Simulation summary

amorphous In-Ga-O with In:Ga = 1:1, Ga atom (bonded to 4 O; 3.64 Å from the defect) at an O vacancy (charge +2; the missing O was bonded to 2 In and 1 Ga; nearest metals In at 2.1 Å, In at 2.4 Å, Ga at 2.6 Å, Ga at 3.6 Å and In at 3.7 Å) by r²SCAN (remark: not checked against measurements; a learned potential made the glass; includes a lasting rearrangement of the glass; without the cell's charged background, about 0.2 eV higher per unit of positive charge; with the core hole its sign may differ) → ΔEB(Ga 1s, initial state) with respect to the pristine-film Ga average -0.45 eV, Ga 1s BE shift (initial state only, same atom, defective minus pristine) -0.21 eV
the aqueous cleavage of the Si-N bond of Si(OH)3-NH2 (a cluster model of silicon nitride) by F⁻, 2 further explicit waters, etchant at 1 mol/L, associative path by ωB97M-V/C-PCM//B3LYP-D4 (remark: this method missed its lab check; the change with temperature is unreliable; ωB97M-V's Si-N barriers are far below those from measured etch rates) → decadic logarithm of the Eyring–Polanyi rate per bond in s⁻¹ at 80 °C with etchant at 1 mol dm⁻³ 5.9
Sn(OtBu)4 adsorbed on bare Cu(111), molecularly adsorbed at 0.67 per nm² by rev-vdW-DF2 (remark: partly dissociated, with a bond stretched by over 18%; at best metastable, as a reacted form is lower in r2SCAN+rVV10) → shortest adsorbate–surface Sn–Cu distance 2.57 Å
amorphous SiO2 surface bearing 4.1 OH per square nanometre, etch step (*O)SiF3 + HF(g) + H2O(g) → *OH + H2O(g) + SiF4(g) (HF breaking the last Si-O back bond, with H2O as the proton's relay; once the site has reacted with 2 HF), site with one Si atom initially bonded to three F (1.56, 1.57, 1.57 Å) and one O (1.60 Å), 1.45 nm² surface cell by rev-vdW-DF2//r2SCAN+rVV10 (remark: r2SCAN+rVV10 missed its lab check on barriers; a higher saddle may lie on the way; a lower path may exist; one patch of a glass that a learned potential made; one site of one small amorphous model; the saddle covers only a later part of the step; the saddle covers only part of the step; the surface is metastable, as it has a lower form) → barrier height measured from the adsorbed state 0.69 eV, transition-state energy relative to the separated reactants -0.40 eV, barrier for the reverse step, starting from the adsorbed products 0.38 eV, highest overall barrier between any state and a later state, with the desorption step counted 0.82 eV
interstitial H near the interface of HfO2 on In-terminated InP(001), 1.5 Å into the InP from interface 2, the lower cation-terminated (001) face of InP against HfO2, bonded to 1 P at charge +1, bonded to 1 P at charge -1, Fermi level at the VBM of InP, against H2 molecules by HSE06 (remark: one site in one model; not checked against measurements) → E_form(q = +1) -1.08 eV, E_form(q = -1) 2.33 eV
non-crystalline In–Ga–Zn oxide with [In]:[Ga]:[Zn] = 1:2:1, O atom (bonded to 1 In and 2 Ga; 2.53 Å from the defect) at interstitial H (charge -1; as H on metal; nearest metals Ga at 1.5 Å, Ga at 2.7 Å, In at 2.8 Å, Ga at 3.0 Å and Ga at 3.0 Å) by r²SCAN (remark: such values missed their lab check; a learned potential made the glass; usually not the lowest form at this charge; includes a lasting rearrangement of the glass) → C_Q(¹⁷O) 6.64 MHz, quadrupolar asymmetry 0.09
polar orthorhombic ZrO2 whose cation sites are 6.25% Y and 3.12% Ge, with 1.56% of the O sites vacant to compensate, stress-free, Zr29Y2GeO63 SQS supercell, one configuration by r2SCAN+rVV10 (remark: not checked against measurements) → B_VRH 200 GPa, shear modulus (Voigt–Reuss–Hill average) 91 GPa
monoclinic gallium(III) oxide, gallium monovacancy, on Ga bonded to 4 O at 1.84 Å on average, magnetization 2 μB per cell at charge -1 and 1 μB per cell at charge -2, not the lowest-energy form at charge -1 by HSE06 (remark: one charge is never the lowest (negative U); the carrier changes its orbital on the way; the host also self-traps holes; such barriers missed their lab check, and real ones can be far lower) → Marcus activation energy for hole capture by the defect in charge state -2 0.02 eV